| compound | space group | system | functional | remark | result |
|---|---|---|---|---|---|
| amorphous HfO$_2$ with an areal OH density of 6.7 groups/nm² | - | reaction O-H* + Hf(NMe2)4 → O-Hf(NMe2)3* + HNMe2 (first ligand exchange), in-plane supercell area 1.19 nm² | RPBE//r2SCAN+rVV10 | r2SCAN+rVV10 missed its lab check on barriers; a barrierless path may exist; a lower path may exist; one patch of a glass that a learned potential made | activation barrier (from the adsorbed state) 0.42 eV; transition-state energy (relative to the separated reactants) 0.34 eV; reverse barrier (from the adsorbed products) 0.73 eV; overall barrier (largest rise from any state to a later one, desorption included) 0.42 eV |
| amorphous SiO$_2$ with an amorphous HfO$_2$ overlayer | - | O atom (bonded to 3 Hf at 2.00 to 2.08 Å; 2.4 Å from the defect's centre; 5.1 Å into the amorphous HfO2 from the interface) at an O vacancy (charge 0; 5.5 Å into the amorphous HfO2 from the interface) in a stack | HSE06 | one small model of the interface | intrinsic-atomic-orbital (IAO) charge of O (ground state) -0.71 e |
| single-atom F adsorbate on the S face of unsupported Janus 2H MoSSe monolayer | - | - | r2SCAN+rVV10 + spin-orbit coupling | such values missed their lab check | transition level above valence band (+1/0) 0.66 eV; transition level below conduction band (+1/0) 0.94 eV; transition level relative to the vacuum level (+1/0) -5.16 eV; transition level above valence band (0/-1) 1.21 eV; transition level below conduction band (0/-1) 0.38 eV; transition level relative to the vacuum level (0/-1) -4.60 eV |
| lithium and zirconium co-doped zinc blende GaN, 4.17 at.% Li and 8.33 at.% Zr on the cation sublattice | - | σ = 0, single SQS configuration, Ga$_{42}$Zr$_4$Li$_2$N$_{48}$ | r2SCAN | not checked against measurements | lattice constant a 4.546 Å |
| Cl-terminated Ge(100)-(2×1) (one Cl per dimer atom) | - | etch step (*Ge)2(*GeCl)GeCl + HF(g) → (*Ge)2(*GeCl)GeF + HCl(g) (HF replacing Cl), A$_{cell}$ = 1.28 nm² | HSE06-D3(BJ)//r2SCAN+rVV10 with a CCSD(T) cluster correction | r2SCAN+rVV10 missed its lab check on barriers | activation barrier (from the adsorbed state) 1.23 eV; transition-state energy (relative to the separated reactants) 1.03 eV; reverse barrier (from the adsorbed products) 0.72 eV; overall barrier (largest rise from any state to a later one, desorption included) 1.23 eV |
| reaction Rh(EtCp)(cod)(g) + 15 O2(g) → Rh(s) + 15 CO2(g) + 21/2 H2(g) | - | cod: 1,5-cyclooctadiene | ωB97M(2) with measured sublimation enthalpies | the same calculation in ωB97M-V missed its lab check | reaction enthalpy at 298 K -61.23 eV |
| tetragonal P42/nmc phase of ZrO$_2$ with Al on 6.25% of the cation sublattice, 1.56% of O sites vacant for charge compensation and a further 1.56% vacant without compensation | - | σ = 0, single SQS configuration, Zr$_{30}$Al$_2$O$_{62}$ | LDA | the same calculation in r2SCAN+rVV10 missed its lab check | mean static permittivity (at fixed strain) 37.4; lowest principal static permittivity (at fixed strain) 22.2; middle principal static permittivity (at fixed strain) 42.7; highest principal static permittivity (at fixed strain) 47.3 |
| wurtzite GaN | P63mc | Fe on Ga's site next to interstitial H, charge +1, spin 5/2, about C3v symmetry, nucleus: Ga with 4 N at 1.93 to 2.08 Å, 4.29 Å from the atom with the most spin | r2SCAN on HSE06 geometries | the isotropic part lacks core polarization; in a test radical the isotropic part was over 25% off the all-electron value | isotropic ⁶⁹Ga hyperfine coupling a 15.3 MHz; axial ⁶⁹Ga hyperfine coupling b (A∥ = a + 2b) 2.41 MHz |